[PET-OMat-S (machine-learned potential)] γ-Ge3N4 (space group Fd-3m), Rh substituting for Ge (4-fold site), 1 in 12: substitutional energy = 3.08 eV
[r2SCAN meta-GGA] In₃Ga₅P₅As₃ (space group Pmm2, orthorhombic): lattice constant a = 4.016 angstrom, cell parameter along the b axis = 4.023 angstrom, unit-cell parameter c = 22.93 angstrom